DFT results

trigonal ScAl4GaN6 in #156
functional: r2SCAN+rVV10
heat of formation: -1.5 eV/atom